tetragonal LaLuO₂Te (I4mm)
functional: HSE
volume: 20.2 Å³/atom

rhombohedral Pb₇S₆Te (R3̄m), substitutional bismuth on the lead site (Bi_Pb) (site 1 of 4), 14.3% Bi doping
functional: LAK
theoretical widest gap near the Fermi level: 1.328 eV
theoretical gap between filled and empty levels: 0.000 eV

wurtzite GaAs (P63mc), Pd substituting for Ga, 1 in 18
functional: HSE
remark: doubtful
net spin moment of the cell: 0.250 μB
largest spin moment on one atom: 0.062 μB

WRu4Al3 (I4/mmm)
functional: r2SCAN+SOC
density of states within about 0.4 eV of the Fermi level: 0.344 states/eV per atom

Ag3Cu7 (R-3m), Mn substituting for Cu (site 1 of 4), 4.76% Mn
functional: r²SCAN
density of states within about 0.4 eV of the Fermi level: 0.294 states/eV per atom
spin polarisation near the Fermi level: -4.51 %
net spin moment of the cell: 4.308 μB
largest spin moment on one atom: 4.084 μB

orthorhombic Ti₃IrO (Cmcm), (110) surface, thickness t = 11.4 Å
functional: EV93
density of states within about 0.4 eV of the Fermi level: 0.849 states/eV per atom

monoclinic Sn₃GeS₄Se₄ (Pm)
functional: rVV10
remark: doubtful: the gap is so narrow that the bands may be inverted
hole mass (harmonic mean over directions): 0.694 m_e

monoclinic Cd₂Hg₂S₃Te (Pm)
functional: GAM
theoretical gap between filled and empty levels: 0.000 eV

σ-dinickel diphosphate, (010) surface, thickness t = 4.9 Å
functional: HISS
remark: not the ground state
theoretical band gap: 5.46 eV

hexagonal MgYAu₂ (P6₃/mmc), substitutional indium on the magnesium site (In_Mg), 1/8 substitution
functional: AM05
remark: doubtful: it includes the strain energy of another functional's geometry
substitution energy: 0.15 eV

tetragonal Y₅Au₂Sb (I4/mcm), substitutional indium on the gold site (In_Au), 1/8 substitution
functional: r²SCAN
density of states within about 0.4 eV of the Fermi level: 0.719 states/eV per atom

orthorhombic BaAuGe₂ (Cmcm)
functional: GGA-PBEsol
density of states within about 0.2 eV of the Fermi level: 0.403 states/eV per atom